First-principles data

formula & symmetry & case & functional & remark & result \\
\hline
AlAs & F-43m & recoiling As atom, bonded to 4 Al, 144-atom cell at 0 K, kicked along [0.75 0.4 1], 54° from pointing at a bonded neighbour, on a line that passes 1.4 Å from the As atom 3.8 Å ahead, one trajectory after a recoil of 17.2 eV & HSE06 on r²SCAN geometries & not checked against measurements & excess energy of the relaxed damaged cell over the undamaged cell 7.79 eV \\
MoS2 & - & recoiling S atom, 2H polytype, bonded to 3 Mo, 150-atom cell at 0 K, at r2SCAN+rVV10's lattice, kicked along [-0.18 -0.82 1 0.12], 50° from pointing at a bonded neighbour, on a line that passes 0.8 Å from the Mo atom 3.9 Å ahead, one trajectory after a recoil of 24.8 eV & RPBE on r²SCAN geometries & not checked against measurements & excess energy of the relaxed damaged cell over the undamaged cell 5.85 eV \\
BN & - & recoiling N atom, hexagonal BN structure, bonded to 3 B, 192-atom cell at 0 K, at r2SCAN+rVV10's lattice, kicked along [-0.1 -0.52 0.62 1], 77° from pointing at a bonded neighbour, on a line that passes 1.2 Å from the B atom 3.0 Å ahead & r²SCAN molecular dynamics & not checked against measurements & stored defect energy after relaxation (24.8 eV PKA) 9.35 eV \\
Se2W & - & recoiling Se atom, 2H polytype, bonded to 3 W, 150-atom cell at 0 K, at r2SCAN+rVV10's lattice, kicked along [0.7 0.3 -1 0.48], 31° from pointing at a bonded neighbour, on a line that passes 0.9 Å from the Se atom 4.6 Å ahead & r²SCAN molecular dynamics & not checked against measurements & stored defect energy after relaxation (67.5 eV PKA) 6.84 eV; stored defect energy after relaxation (74 eV PKA) 6.88 eV \\
GaInO4Zn & - & recoiling O atom, layered, Ga/Zn-ordered structure, axes b < a < c, bonded to 3 In and 1 Zn, 182-atom cell at 0 K, kicked along [-0.12 -1 0.98], 48° from pointing at a bonded neighbour, on a line that passes 0.6 Å from the Ga atom 4.5 Å ahead, one trajectory after a recoil of 15.7 eV & RPBE on r²SCAN geometries & not checked against measurements & excess energy of the relaxed damaged cell over the undamaged cell 6.02 eV \\
HfO2 & - & recoiling Hf atom, monoclinic baddeleyite structure, axes a < b < c, β = 99°, bonded to 7 O, 192-atom cell at 0 K, kicked along [0.39 -0.19 -1], 57° from pointing at a bonded neighbour, on a line that passes 1.2 Å from the O atom 3.5 Å ahead & r²SCAN molecular dynamics & not checked against measurements & stored defect energy after relaxation (42.8 eV PKA) 2.84 eV; stored defect energy after relaxation (46.9 eV PKA) 13.89 eV; stored defect energy after relaxation (51.4 eV PKA) 10.61 eV \\
Sb2Te3 & - & recoiling Te atom, tetradymite structure, bonded to 6 Sb, 140-atom cell at 0 K, at r2SCAN+rVV10's lattice, kicked about 3° off the line of one of its bonds, towards that neighbour, 3° from pointing at a bonded neighbour, 132° from the c axis, on a line that passes 0.2 Å from the Sb atom 3.2 Å ahead, one trajectory after a recoil of 9.09 eV & r²SCAN & not checked against measurements & excess energy of the relaxed damaged cell over the undamaged cell 1.10 eV \\
As2GaIn & - & recoiling Ga atom, CuAu-ordered zinc blende structure, bonded to 4 As, 144-atom cell at 0 K, kicked about 3° off [100], 51° from pointing at a bonded neighbour, on a line that passes 1.9 Å from the As atom 4.5 Å ahead, one trajectory after a recoil of 17.2 eV & PBEsol on r²SCAN geometries & not checked against measurements & excess energy of the relaxed damaged cell over the undamaged cell 4.07 eV \\